{"compound": "a-HfO2/a-SiO2 between TiN(001) electrodes with 1.7 extra O atoms per nm²", "system": "Si atom (bonded to 3 O at 1.61 to 1.66 Å and 1 Si at 2.41 Å; 1.4 Å from the defect's centre; 5.3 Å into the amorphous SiO2 from the electrode's outer plane) at an O vacancy (4.1 Å into the amorphous SiO2 from the electrode's outer plane) in a stack", "method": "r²SCAN ΔSCF", "remark": "atoms' shifts narrowly missed their lab check; one small model of the interface; the stack has a lower, rebuilt form; the shift's zero is unsure by a few tenths of an eV; the frozen core made Si's shifts 12% too large in test molecules", "ΔEB(Si 2p) relative to the mean EB 3 to 5.5 Å from the metal in amorphous SiO2 without the defect [eV]": -0.15}
{"compound": "CH3OH* → CH3* + OH* on CH2CHCH2/Rh(211) (CH2CHCH2 precoverage = 2.8 nm⁻²)", "system": "1.07 nm² surface supercell", "method": "harmonic transition-state theory on optB88-vdW//rev-vdW-DF2", "remark": "the same calculation in rev-vdW-DF2 missed its lab check on clean surfaces' barriers", "200 °C forward rate constant, log10(k/s⁻¹)": -4.2, "300 °C forward rate constant, log10(k/s⁻¹)": -1.2, "400 °C forward rate constant, log10(k/s⁻¹)": 1.0, "common logarithm of the rate constant of the back reaction in s⁻¹ per site, at 300 °C and unit coverages": -4.6, "log10 of the probability of reaction per impinging gas molecule at 300 °C, provided the layer does not block it": -12.0}
{"compound": "glassy SiO_x at x = 1.5 (Si44O66 structural model)", "system": "reaction Si-O + HCl → Si-Cl + H-O of one molecule with one Si-O bond, one site chosen for a low TS energy: bond length 1.66 Å, Si under attack bound to 3 O and 1 Si, departing O bound to 2 Si, ∠Si–O–Si = 121°", "method": "r²SCAN+rVV10", "remark": "this method missed its lab check on reaction energies; the glass is a bond-switching model", "reaction energy ΔE referenced to the isolated molecule and the bare glass, negative if favorable [eV]": 0.25}
{"compound": "one adsorbed Hf atom on an Ni(100) substrate", "method": "r²SCAN+rVV10", "remark": "this method missed its lab check on metal adatoms", "energy of adsorption from the free atom (negative for stable adsorption) [eV]": -7.035}
{"compound": "ordered Mg0.25Zn0.75Se", "space_group": "P-43m", "system": "C(Se) defect, ordered alloy", "method": "HSE06", "remark": "a charge may not be stable; a further charge may be stable", "highest stable charge q [e]": 3}
{"compound": "OSG (SiCOH) with one methyl group per three Si atoms (modeled as Si30C10O55H30)", "system": "reaction Si-CH3 + CH3OH → Si-OCH3 + CH4 of one molecule with one Si-CH3 bond, for the bond with the lowest-lying transition state identified", "method": "r²SCAN+rVV10", "remark": "barely checked against measurements; the glass is a bond-switching model; probably about 0.2 eV too low, to judge by coupled cluster on molecules", "energy barrier relative to the most stable pre-reaction complex at the bond [eV]": 1.78}
{"compound": "C", "space_group": "Fd-3m", "system": "Be on C's site next to Ge on C's site, charge -1, spin 1/2, about C3v symmetry, nucleus: C with 4 C at 1.53 to 1.55 Å, 4.95 Å from the atom with the most spin, mean of 3 alike", "method": "r²SCAN on HSE06 geometries", "remark": "in a test radical the isotropic part was over 25% off the all-electron value", "isotropic HFCC for ¹³C [MHz]": 19.5, "axial component b of the carbon-13 hyperfine tensor (A∥ = a + 2b) [MHz]": 2.04}
{"compound": "substrate-free Hf0.5Zr0.5O2 film with a thickness of 8 cation layers, cut parallel to the (101) plane of the polar Pca21 crystal", "system": "c as the polar axis, Hf and Zr alternating plane by plane, each face of the 37 Å² slab cell carrying 1 × (NH instead of O)", "method": "PBEsol on r²SCAN+rVV10 geometries", "remark": "not checked against measurements; includes the effect of the field from its faces' net charge; it may have no barrier to the lower form; only metastable", "area-normalized excess energy ΔE/2A (average of both faces, relative to the crystal and free NH3 and H2O at 0 K) [J/m²]": 2.206, "relative energy ΔE with the bulk m-phase (P21/c) and isolated NH3 and H2O at 0 K as reference states [meV per cation]": 688.5}
{"compound": "amorphous mixed oxide of indium, gallium and zinc in the atomic proportions 3:1:1", "system": "O atom (bonded to 1 In, 1 Ga and 1 Zn; to 2 In, 1 Ga and 1 Zn without the defect; 3.37 Å from the defect) at an O vacancy holding two H (charge 0; as two H on metals; the missing O was bonded to 4 In; nearest metals In at 2.1 Å, In at 2.2 Å, In at 2.4 Å, In at 2.6 Å and In at 3.8 Å)", "method": "LAK on r²SCAN geometries", "remark": "such values missed their lab check; a learned potential made the glass; the structure isn't a minimum in HSE06", "¹⁷O NMR quadrupolar coupling parameter C_Q [MHz]": 4.23}
{"compound": "CH3CH2I(ads) → CH3CHI(ads) + H(ads) on Mo(110) at a PhEt precoverage of 1.7 nm⁻²", "system": "1.75 nm² cell, PhEt: ethylbenzene", "method": "r²SCAN+rVV10//rev-vdW-DF2", "remark": "not checked against measurements; an adsorbed state may be short-lived; the search may have missed a lower arrangement of the layer", "reaction energy at infinite separation of the adsorbed species [eV]": 1.78}
{"compound": "a-In-Zn-O (cation ratio In:Zn = 1:5)", "system": "hydroxyl's O at interstitial H (charge -1; with two electrons trapped on metals)", "method": "LAK ΔSCF on r²SCAN geometries", "remark": "a learned potential made the glass; without the cell's charged background, about 0.2 eV higher per unit of positive charge; most sites may ionize in a larger cell; some sites include a lasting rearrangement of the glass; most sites are probably less stable than at charge +1", "O 1s BE shift vs. the defect-free film's O mean (average of 24 sites) [eV]": 1.23, "minimum ΔEB(O 1s) over 24 sites, referenced to the mean for O in the defect-free film [eV]": 0.23, "highest O 1s core-level shift among 24 sites, relative to the mean O 1s binding energy of the defect-free film [eV]": 2.06, "O 1s core-level binding energy shift relative to the O average in the defect-free film, averaged over the 8 sites bonded to 1 In and 2 Zn [eV]": 1.38, "O 1s ⟨ΔEb⟩ over the 3 sites with bonds to 2 Zn (zero at the mean O binding energy of the film without defects) [eV]": 0.77, "O 1s ⟨ΔEb⟩ over the 11 sites with bonds to 3 Zn (zero at the mean O binding energy of the film without defects) [eV]": 1.31}
{"compound": "amorphous In-Zn oxide (In:Zn = 1:3)", "system": "In atom (with a share of the trapped electrons; neighbours O at 2.19, 2.24, 2.24 and 2.34 Å; nearest metal Zn at 2.78 Å; 2.46 Å from the defect) at interstitial H (charge -1; as a hydroxyl; nearest metals In at 2.5 Å, Zn at 2.5 Å, Zn at 2.6 Å, Zn at 2.6 Å and Zn at 2.7 Å)", "method": "r2SCAN", "remark": "a learned potential made the glass; it may ionize in a larger cell; metals trap two of the electrons, and in HSE06 such forms are almost never as stable as charge +1; includes a lasting rearrangement of the glass", "excess s-electron population in the atomic sphere over that of the same atom in the absence of the defect": 0.20}
{"compound": "NiCl2(10-14) plus one NiCl2 unit", "system": "reaction Ni* + 2 Cl* + CH3OH(g) → NiCl(OCH3)(g) + HCl(g) at the added Ni atom (originally bonded to 4 Cl), surface unit cell of 1.44 nm²", "method": "r²SCAN+rVV10", "remark": "this method missed its lab check on which materials etch", "ΔE_rxn per atom removed (overall reaction) [eV]": 2.09}
{"compound": "fluorine substituting for oxygen in amorphous InGaZnO4 generated with a cooling rate of 270 K/ps", "system": "O site, first shell in the undefected cell: 2 Zn at 1.87, 1.98 Å + 2 In at 2.08, 2.22 Å", "method": "r2SCAN", "remark": "a learned potential made the glass; not checked against measurements; one site in one model; one of its charges may have a lower form; in a larger cell the conduction band may take its electrons; includes a lasting rearrangement of the glass", "E_CBM - E(+1/−1) [eV]": -1.20}
{"compound": "perovskite BaZrO3 with 1 Ga for Zr and 1 Ta for Zr in 8 formula units", "system": "lowest arrangement found, stress-free, space group P4/m, pseudocubic axes a ≤ b ≤ c, single domain at 0 K and fixed strain", "method": "LDA", "remark": "not checked against measurements", "large-signal εr (E ∥ c, ±1 MV/cm)": 46.0, "induced dipole moment per unit volume along c in a 1 MV/cm field [μC/cm2]": 3.98, "Wst (1 MV/cm, E ∥ c) [J/cm³]": 1.97}
{"compound": "low quartz (silica)", "system": "Hf(Si)-F(O) pair, net magnetization 1 μB (q = 0), 0 μB (q = -1), metastable geometry for q = -1", "method": "DD-r²SCAN", "remark": "it has rearranged away from the named sites; one charge is never the lowest (negative U); one vibration describes it poorly; such values missed their lab check", "mean number of phonons emitted (Huang–Rhys factor) on relaxing in charge state 0 from the charge -1 geometry": 68, "effective harmonic phonon energy of the q = 0 potential energy curve in the 0/-1 configuration coordinate diagram [meV]": 25, "mean number of phonons emitted (Huang–Rhys factor) on relaxing in charge state -1 from the charge 0 geometry": 73, "effective harmonic phonon energy of the q = -1 potential energy curve in the 0/-1 configuration coordinate diagram [meV]": 26, "emission FWHM at 0 K for electron capture in charge state 0 [eV]": 0.67, "luminescence band width at 0 K for capture of a hole by the defect with charge -1 [eV]": 0.63}